Q: What does DFT-r2SCAN give for CaRh (space group Pnma)?
A: The volume per atom is 23.9 A^3/atom.

Q: What does DFT-r2SCAN give for monoclinic ZnBe<sub>2</sub>WN<sub>4</sub> (space group No. 7)?
A: The volumetric mass density is 6.79 g/cm³, the formation energy with respect to competing phases is 18 meV atom⁻¹ and the cohesive energy E<sub>c</sub> is 5.30 eV/atom.

Task: estimate the r2SCAN's bands fitted to HSE06's (with spin-orbit coupling) result for GeSiSbP3 (space group Pnma) (temperature: 300, bands: hse06, carriers: holes, doping: 19).
Answer: E<sub>g</sub> of the adopted band structure in HSE06 with spin-orbit interaction 1.90 eV

Q: What does DFT-r2SCAN give for tetragonal Yb<sub>3</sub>Tl<sub>2</sub>H<sub>2</sub> (space group No. 139)?
A: The volume per atom is 20.5 A^3/atom.

Q: What does an optimally tuned hybrid (PBE-based, with a spin-orbit correction) give for orthorhombic KBaInAs<sub>2</sub> (space group No. 46)?
A: The calculated optimally tuned hybrid-functional separation between the lowest direct gap and the fundamental gap is 0.00 eV.

Q: What does r2SCAN+rVV10 give for rhombohedral HgIn<sub>2</sub>S<sub>4</sub> (space group No. 160)?
A: The magnetic moment per atom is 0.00 Bohr magnetons per atom.

Q: What does r2SCAN+D4 give for trigonal Ge<sub>2</sub>Sb<sub>2</sub>Te<sub>5</sub> (space group No. 156)?
A: The effective mass of electrons is 0.24 m₀.

Task: estimate the DFT-HSE06 result for tetragonal PbTiO<sub>3</sub>.
Answer: E<sub>form</sub> -2.38 eV/atom
In experiments on it, the formation enthalpy is -1145.2 kJ/mol (tetragonal, 298 K).